| compound | space group | case | theory | remark | result |
|---|---|---|---|---|---|
| SrPdCuGa | R3m | - | r2SCAN | - | field gradient Vzz (Ga) 11.8 ×10²¹ V/m²; field gradient's asymmetry (Ga) 0.00; quadrupole coupling size (Ga) 48.7 MHz; highest NQR line (Ga) 24.3 MHz |
| SrMnSi4O10 | No. 130 | - | r²SCAN+U | - | electron density of states mass 0.68 m_e; effective density of conduction states at 300 K 1.4e+19 per cm³; distance to the next conduction band of its spin 0.34 eV; hole mass 43 m_e; hole density of states mass 16 m_e; effective density of valence states at 300 K 1.6e+21 per cm³ |
| Ti8In2C3N3 | No. 164 | - | r2SCAN | - | interband ε2 (3 eV) 13; interband ε2 (5 eV) 9.5 |
| MnPt6In | No. 123 | - | r2SCAN | - | site moments (Mn) 4.06 μB |
| CoCr2GeO6 | No. 146 | - | r²SCAN+U | - | mean Bader basin volume (Co) 9.1 Å³; mean Bader basin volume (Cr) 7.7 Å³; mean Bader basin volume (Ge) 6.3 Å³; mean Bader basin volume (O) 11.2 Å³ |
| Sc3Co8Sn | No. 156 | 119Sn Mössbauer spectrum | r2SCAN | - | isomer shift against CaSnO3 or SnO2 (Sn) 1.39 mm/s; quadrupole splitting (Sn) -0.07 mm/s; field gradient Vzz (Sn) 0.77 ×10²¹ V/m²; field gradient's asymmetry (Sn) 0.66 |
| In3SbTe2 | I4/mmm | - | r²SCAN+rVV10 | metallic, and in good metals electrons carry most of the heat | bulk over shear modulus 2.03; longitudinal sound speed 3.59 km/s; transverse sound speed 1.95 km/s; mean sound speed 2.18 km/s; Debye temperature 212 K; minimum lattice thermal conductivity 0.44 W/(m K) |
| Sr2CuUO6 | No. 12 | - | r2SCAN | - | energy above hull 50 meV/atom; cohesive energy 5.82 eV/atom; density 6.76 g/cm³; formation energy with spin-orbit coupling -2.852 eV/atom |
| Rb2AgHg2Cl8 | C2/m | - | HSE06 | - | computed band gap 1.67 eV |
| Ba3Si2B6O16 | No. 2 | - | r2SCAN | - | elastic constant (C24) 1.9 GPa; elastic constant (C25) 3.2 GPa; elastic constant (C26) 7.9 GPa; elastic constant (C34) 6.0 GPa; elastic constant (C35) 1.9 GPa; elastic constant (C36) -12.4 GPa |
| Cs2AsS5 | No. 2 | - | r²SCAN+rVV10 | - | energy of formation -0.77 eV/atom |
| BaRh2GaSn | I4mm | - | r2SCAN | - | plasma frequency 3.54 eV; rms Fermi velocity 5.38 ×10⁵ m/s; resistivity times mean free path 22.4 ×10⁻¹⁶ Ω m²; lowest plasma frequency 2.84 eV; highest plasma frequency 4.65 eV; resistivity times mean free path along best axis 13.5 ×10⁻¹⁶ Ω m² |
| Ca3Pd2As4 | C2/m | - | r2SCAN | - | states at the Fermi level per eV per atom of its element (Ca 3d) 0.14; states at the Fermi level per eV per atom of its element (Pd 4d) 0.26; states at the Fermi level per eV per atom of its element (As 4s) 0.023; states at the Fermi level per eV per atom of its element (As 4p) 0.27 |
| Sc4PdAl3 | P4/mmm | - | r2SCAN | - | nearest neighbours (Sc–Pd) 2.86 Å; nearest neighbours (Sc–Al) 2.92 Å |
| BaCrTeO6 | C2 | - | r2SCAN | - | volume 14.8 Å³/atom |
| BaCo2(PO4)2·H2O | No. 5 | - | r²SCAN+U | - | mean Bader basin volume (Ba) 24.7 Å³; mean Bader basin volume (Co) 9.9 Å³; mean Bader basin volume (H) 1.9 Å³; mean Bader basin volume (P) 2.8 Å³; mean Bader basin volume (O) 14.9 Å³ |
| CaTiTeO6 | No. 149 | - | GW (G0W0@r²SCAN) | - | computed band gap 4.98 eV |
| Tl5Sr3Br12 | P-62m | - | r²SCAN+rVV10 | - | nearest neighbours (Sr–Br) 2.99 Å; nearest neighbours (Tl–Br) 3.15 Å |
| SrPb(CN2)Cl2 | No. 8 | - | r2SCAN | - | distance to the next valence band 0.65 eV |
| SrMnGa3 | No. 221 | - | r2SCAN | - | bulk modulus 58 GPa |
| HfZrNi | Ima2 | - | r2SCAN | - | mean Bader basin volume (Hf) 18.9 Å³; mean Bader basin volume (Zr) 17.3 Å³; mean Bader basin volume (Ni) 17.9 Å³ |
| Y2Co3Al | No. 194 | - | r2SCAN | - | width of hyperbolic range 0.00 eV; mean interband ε2 from 800 to 2500 nm 44 |
| RbHg2VBr8 | No. 2 | - | r²SCAN+rVV10 | - | distance to the next valence band of its spin 0.11 eV |
| C3H10Cl2N2Pd | No. 57 | - | HSE06 | - | computed band gap 3.28 eV |